{"compound": "near-interface Si dangling bond backed by three Si, HfSiO4 on Si(001)", "system": "0.5 Å into the Si from interface 2, the lower (001) face of Si against HfSiO4, total charge 0, reaction: Si-H + H2O → Si-OH + H2", "method": "RPBE", "remark": "one path at one site in one model; not checked against measurements", "forward activation energy [eV]": 1.16, "reverse activation energy [eV]": 1.68, "reaction energy, ΔE [eV]": -0.52}
{"compound": "threefold-coordinated Si atom (O_3≡Si•) near the interface of SiO2 on Si(001) (model 2)", "system": "2.6 Å into the amorphous SiO2 from interface 1, total charge 0, reaction: Si-Cl + H2O → Si-OH + HCl", "method": "RPBE", "remark": "one path at one site in one model; not checked against measurements", "forward activation energy [eV]": 1.25, "reverse activation energy [eV]": 1.84, "reaction energy, ΔE [eV]": -0.59}
{"compound": "O dangling bond (backed by one Si) near the interface of SiO2 on the polar faces of 4H-SiC", "system": "3.3 Å into the amorphous SiO2 from interface 1, the Si face, (0001), of 4H-SiC against SiO2, total charge +1, reaction: among the atoms of O-H + H on an anion, a step that breaks Si-C, O-H and O-H and forms C-H and O-H", "method": "r2SCAN meta-GGA", "remark": "one path at one site in one model; a more direct path may be much lower; an end point may not be fully relaxed; more than one step, with one saddle converged; the same calculation in HSE06 missed its lab check", "forward activation energy [eV]": 1.30}
{"compound": "a regular Si-N bond near the interface of Si3N4 on the polar faces of Al0.25Ga0.75N", "system": "1.1 Å into the amorphous Si3N4 from interface 2, the N face, (000-1), of Al0.25Ga0.75N against Si3N4, total charge 0, reaction: Si-N + HF → Si-F + H-N", "method": "RPBE", "remark": "one path at one site in one model; the bonds that change differ from those named; may include a change elsewhere in the stack; not checked against measurements", "forward activation energy [eV]": 3.32, "reverse activation energy [eV]": 2.96, "reaction energy, ΔE [eV]": 0.37}